Computed values

tetragonal Fe3Ti2Zr [P4/mmm, #123] | r2SCAN | C33 370.4 GPa | C44 74.60 GPa | Poisson's ratio from the Hill-averaged bulk and shear moduli 0.282 | polycrystalline longitudinal elastic wave velocity v_l 6.639 km s⁻¹ | transverse acoustic velocity v_T in polycrystalline form 3.656 km s⁻¹ | elastic Debye temperature θ_D 507.0 K
orthorhombic Cu4GeLa2P2Sb [I2_12_12_1, #24] | LDA (remark: doubtful: it includes the strain energy of another functional's geometry) | E_f -0.65 eV/atom
rhombohedral Co2Sn4Zn [R-3m, #166] | PBEsol (remark: without LO-TO splitting) | maximum zone-center phonon frequency (no LO-TO splitting) 225 cm-1
D022 TaPd3 [I4/mmm], Mg substituting for Pd (site 1 of 2), 1 in 27 | PBEsol | energy of substitution 0.68 eV
tetragonal As2FeRhSr(100) [I-4m2, #119], 7.9 Å thin film | v2-sregTM | net magnetization 0.36 Bohr magnetons per atom
tetragonal Ge2Mg6Sr [P4/mmm, #123], Ga_Ge, substituted fraction x = 1/8 | r2SCAN+SOC | energy of substitution 0.24 eV
trigonal InS6Ti3 [P-3m1, #164] | rVV10 | electronic density of states near the Fermi level (within about 0.4 eV) 0.445 states/eV per atom
D022 Pd3V(100), 5.7 Å thin film | PBEsol (remark: not the ground state) | workfunction 4.70 eV